r2SCAN gives a Zn atom (bonded to 4 O; 3.47 Å from the defect) at interstitial H (charge +1; as a hydroxyl; nearest metals Zn at 2.3 Å, Ga at 2.4 Å, Zn at 2.8 Å, Zn at 2.9 Å and Zn at 3.1 Å) in amorphous InGaZnO4 of low density (5.53 g/cm³) (remark: not checked against measurements; a learned potential made the glass; without the cell's charged background, about 0.2 eV higher per unit of positive charge; with the core hole its sign may differ) an initial-state Zn 1s binding-energy shift (relative to its element's mean in the defect-free film) of 0.35 eV and an initial-state Zn 1s binding-energy shift (relative to the same atom without the defect) of 0.07 eV.